crystal & space group & case & functional & remark & result \\
\hline
Ir5 Mg1 Mo4 & #123 & (110) facet, 3.9 Å thick layer & DFT-PBEsol & - & surface energy 3.12 J m-2 \\
Mg1 S3 Zn2 & #157 & chlorine-for-sulfur substitution (Cl$_{S}$) (next to 4 Zn), 1 of 18 replaced & DFT-r2SCAN & doubtful & total magnetic moment per cell 0.498 μB; maximum spin magnetic moment on a single atom 0.029 μB \\
wurtzite ZnS & P63mc & Cr substituting for Zn, 25% Cr & MS1 & - & total magnetic moment per cell 4 μB; maximum spin magnetic moment on a single atom 3.679 μB \\
C1 Ge1 Y3 & #63 & (100) facet, 7.4 Å thick layer & PET-MAD-S 1.6 (machine-learned potential) & doubtful: the cells may differ in a second way, such as a distortion that only some of them made, so their differences needn't come from the stated change & surface energy 1.29 J m-2 \\
L12 TaRh3 & Pm-3m & - & MVS & - & electronic density of states near the Fermi level (within about 0.4 eV) 0.656 states/eV per atom \\
Ga4 Pd1 Pt3 Y2 & #21 & germanium-for-gallium substitution (Ge$_{Ga}$) (site 2 of 3), 1 of 12 replaced & DFT-PBEsol & - & substitutional energy 0.12 eV \\
Ag4Br3I & I-42m & neutral Br vacancy (site 2 of 2), 32-atom cell, from the pure elements & DFT-PBEsol & doubtful & E$_{f}$ 2.49 eV \\
Ag1 Pt1 Zr4 & #123 & aluminum-for-platinum substitution (Al$_{Pt}$), 1 of 4 replaced & DFT-HSE06 & - & substitutional energy 1.79 eV \\
L12 Cu3Al & Pm-3m & - & DFT-PBEsol & - & electronic density of states near the Fermi level (within about 0.4 eV) 0.298 states/eV per atom \\
silicon (Si) & #11 & neutral lattice vacancy (V$_{Si}$) (site 1 of 9), calculated in a cell of 36 atoms & DFT-HSE06 & doubtful: the cell, or its vacuum, may be too small for this result & mean radial displacement of the defect's first coordination shell (positive outward) 0.196 Å; maximum displacement of a host atom from its unrelaxed position 0.956 Å \\
Hf2 Pt1 V3 & #166 & neutral platinum vacancy (Vac$_{Pt}$), calculated in a cell of 24 atoms & DFT-r2SCAN & - & mean radial displacement of the defect's first coordination shell (positive outward) -0.021 Å; maximum displacement of a host atom from its unrelaxed position 0.112 Å \\
alpha-alumina & #167 & gold-for-aluminum substitution (Au$_{Al}$), 1 of 16 replaced & DFT-PBEsol & - & substitutional energy 10.27 eV \\
VPt4Pd2 & C2/m & (100) surface, 8.6 Å film & DFT-HSE06 & - & workfunction 4.95 eV \\
Co1 Cu1 Ni1 Ti1 & - & (110) thin film, roughly 8 Å in thickness, outermost Cu sites occupied by Mo & DFT-HSE06 & - & calculated band-gap energy 0.00 eV \\
C8 Mg3 Sr1 & #8 & - & DFT-r2SCAN & doubtful: the cell and its end members may not have kept one structure & mixing energy relative to MgC$_{2}$ and SrC$_{2}$ in the C2/m structure 69.01 meV atom⁻¹ \\
Al5GaS6 & Cm & - & r²SCAN+D3(BJ) & - & harmonic mean of the directional hole effective masses 1.153 m_0; mixing energy relative to GaS and AlS in the C2/m structure -2.193 meV atom⁻¹ \\
Al1 Fe1 Ga1 & #107 & - & SevenNet-l3i5 (machine-learned potential) & without LO-TO splitting & highest phonon wavenumber at q = 0 (without LO–TO splitting) 314 1/cm \\
As1 Mn2 P1 & #31 & - & DFT-PBEsol & - & V/N 12.5 A^3/atom \\
Cs2CeCl6 & P-3m1 & (0001) surface, 18.0 Å film & DFT (LDA) & doubtful: it includes the strain energy of another functional's geometry & surface energy 0.10 J m-2 \\
Ba1 Nb2 O8 Sn1 & #12 & (100) facet, 9.0 Å thick layer & DFT-HSE06 & - & surface energy 1.68 J m-2 \\
ZrSeTe & P21/m & - & r²SCAN+D3(BJ)+SOC & - & calculated energy separation between the highest filled and lowest empty states 0.000 eV \\
D019 WIr3 & P63/mmc & Mn substituting for W, 25% Mn & DFT-PBEsol & - & electronic density of states near the Fermi level (within about 0.4 eV) 0.643 states/eV per atom; spin polarisation near the Fermi level 27.91 %; total magnetic moment per cell 2.924 μB; maximum spin magnetic moment on a single atom 2.932 μB \\
Al3 In1 Mg2 O8 & #12 & scandium-for-aluminum substitution (Sc$_{Al}$) (4-fold site), 1 of 6 replaced & DFT-PBEsol & - & substitutional energy -0.92 eV \\
IrPd3Ge2Si2 & Pm & Sn substituting for Ge (site 1 of 2), 1 in 8 & DFT-HSE06 & doubtful: it includes the strain energy of another functional's geometry & substitutional energy 0.30 eV \\